{"compound": "TaNbCu3Al3", "space_group": "P4mm", "method": "HSEsol", "average volume per atom [Å³/atom]": 14.4}
{"compound": "Sr2MnO2F2", "space_group": "I4/mmm", "method": "r2SCAN meta-GGA", "remark": "not the ground state", "D_calc [g/cm³]": 4.924, "nearest-neighbor distance averaged over all atoms [Å]": 2.243, "unit cell dimension a [Å]": 3.913, "lattice parameter c [Å]": 13.22, "mean distance d_avg of the 4 nearest atoms from the Mn site [Å]": 1.956}
{"compound": "SrIn2I4", "space_group": "C2/m", "method": "DFT-LDA", "average volume per atom [Å³/atom]": 38.3}
{"compound": "Sn2TiHfC4", "space_group": "P3m1", "method": "r2SCAN meta-GGA", "enthalpy of formation [eV/atom]": 0.18}
{"compound": "Y4MgSe7", "space_group": "Cm", "method": "vdW-DF-cx", "directional harmonic mean hole mass ⟨1/mh*⟩⁻¹ [m_e]": 0.509}
{"compound": "AlSc2YN4", "space_group": "R-3m", "system": "-1.6% (10-10) biaxial strain", "method": "HSE06 hybrid DFT", "remark": "without LO-TO splitting", "highest phonon wavenumber at q = 0 (without LO–TO splitting) [cm^-1]": 720}
{"compound": "CaSrRbO6I", "space_group": "R3", "system": "under 10 GPa", "method": "r2SCAN meta-GGA", "volume strain εV [%]": -11.59}
{"compound": "Ag2SrTe2", "space_group": "P-3m1", "method": "HISS+SOC", "remark": "doubtful: the cell is unstable against strain in DFT", "bulk modulus B [GPa]": 42}
{"compound": "CaLi4Sb2", "space_group": "R-3m", "method": "r2SCAN meta-GGA", "theoretical VBM–CBM gap [eV]": 1.11}
{"compound": "pyrite platinum dinitride", "system": "+0.8% (001) biaxial strain", "method": "DFT (PBEsol)", "εs": 20.4}
{"compound": "ZnMgGeO4", "space_group": "Cmc21", "method": "r2SCAN meta-GGA", "average volume per atom [Å³/atom]": 9.5}
{"compound": "Zn2CdMgTe4", "space_group": "R3m", "method": "r²SCAN+D3(BJ)-ATM", "softest optical mode frequency at q = 0 (negative if unstable) [cm^-1]": 27.02, "direction-averaged optical dielectric constant": 6.983, "directionally averaged long-wavelength refractive index": 2.643}